| compound | symmetry | case | functional | result |
|---|---|---|---|---|
| MgAl2O4 spinel | Fd-3m | Bi substituting for Mg, 1 in 8 | DFT-r2SCAN | lattice parameter a 8.176 Å; mean distance between the dopant and its 4 nearest neighbours 2.208 Å; per-atom volume change ΔV/V_0 3.451 % |
| monoclinic Rh₄IrCo₅La₂ | C2/m | - | DFT-PBEsol | density of states N(E) averaged over approximately E_F ± 0.4 eV 1.578 states/eV per atom; degree of spin polarisation around E_F -36.43 %; maximum atom-resolved spin moment 1.541 Bohr magnetons; energy relative to the composition-weighted average of LaIr₃Rh₂ and LaCo₃Rh₂ in their P6/mmm forms -0.931 meV per atom |
| Mg2Zn2Al | P4/mbm | (100) surface, 6.6 Å film | DFT (LDA) | WF 3.92 eV |
| Hf2TaGe2 | P4/mbm | - | GAM | calculated energy band gap 0.00 eV |
| trigonal B₆N₃P₂As | P3m1 | neutral N vacancy defect (v_N) (site 3 of 3), 48-atom cell | DFT (LDA) | density of states N(E) averaged over approximately E_F ± 0.4 eV 0.081 states/eV per atom |
| tetragonal Ta₄Zr | I4/m | substitutional Nb impurity at the Ta site (Nb_Ta), 1 in 20 | PET-MAD-S 1.6 (machine-learned potential) | substitution energy -0.06 eV |
| Mg2TiAu3 | P4/mmm | (101) surface, 12.0 Å film | DFT-r2SCAN | specific surface energy 1.29 J m-2 |
| tetragonal Zn₂CdSTe₂(100) slab | I4̄m2 | 8.4 Å film | rMS-RPBEl | IP 5.08 eV |
| monoclinic Pt₄SrSb₆ | C2/c | - | PET-OMat-S (machine-learned potential) | atomic volume 25.2 Å^3/atom |
| orthorhombic CdPdCa | Pnma | neutral antisite Ca on the Cd sublattice (Ca_Cd), 24-atom cell | DFT-r2SCAN | density of states N(E) averaged over approximately E_F ± 0.4 eV 0.412 states/eV per atom |
| rhombohedral Al₁₅In₈GeP₂₄ | R3 | - | rev-vdW-DF2 | calculated maximum bandgap in the neighbourhood of the Fermi energy 1.189 eV; calculated HOMO-LUMO energy gap ΔE_HL 0.000 eV |
| tetragonal Pd₄RhY₅(101) slab | P4/mmm | 13.5 Å film | DFT-PBEsol | density of states N(E) averaged over approximately E_F ± 0.2 eV 0.564 states/eV per atom |
| monoclinic TaTiC₂ | P2/m | substitutional W impurity at the Ti site (W_Ti) (site 2 of 2), 1 in 6 | DFT-r2SCAN | density of states N(E) averaged over approximately E_F ± 0.4 eV 0.307 states/eV per atom |
| Sr2Pt4AlSi3 | P-4m2 | neutral Pt vacancy (site 1 of 3), 30-atom cell, from the pure elements | PET-OMat-S (machine-learned potential) | E_form 1.86 eV |
| Ti₂Hf₃S₄Se₆ | - | neutral antisite Hf on the Ti sublattice (Hf_Ti) (next to 4 S and 2 Se) in a sheet, 30-atom cell | DFT-r2SCAN | calculated maximum bandgap in the neighbourhood of the Fermi energy 0.577 eV; calculated HOMO-LUMO energy gap ΔE_HL 0.577 eV |
| tetragonal CoSc₂Si₂(100) slab | P4/mbm | 15.2 Å film | r2SCAN+rVV10 | WF 3.56 eV |
| monoclinic W₃MnB₈ | Pm | - | SevenNet-l3i5 (machine-learned potential) | K_0 311 GPa |
| cubic Ag₇Cu₅Ti₄ | P4̄3m | - | DFT-r2SCAN | atomic volume 15.2 Å^3/atom |
| tetragonal Y₂Sc₂CSn₂(001) slab | I4/mmm | 15.5 Å film | DFT-r2SCAN | electron affinity (EA) 3.15 eV |
| TaMgGe | - | slab cut parallel to the (001) plane, about 14 Å thick (on the ordered crystal's own axes) | SOGGA | WF 3.94 eV |
| rhombohedral Ge₆SnSe₈ | R3̄ | 2D sheet, 2 layers | DFT-HSE06 | IP 5.78 eV |
| rhombohedral SnRaF₆ | R3̄ | - | DFT-HSE06 | electron effective mass 0.55 mₑ |
| tetragonal Al₃InAs₂Sb₂ | P4̄m2 | - | DFT-r2SCAN | lattice parameter a 4.268 Å; lattice constant c 12.05 Å |
| orthorhombic Bi₂Sr₂O₇ | Imma | substitutional As impurity at the Bi site (As_Bi) (site 1 of 2), 1 in 8 | DFT-HSE06 | calculated maximum bandgap in the neighbourhood of the Fermi energy 1.626 eV; calculated HOMO-LUMO energy gap ΔE_HL 1.626 eV |